Calculated properties

* RaFeF5 (P21, monoclinic): r2SCAN+U computed bandgap energy 3.81 eV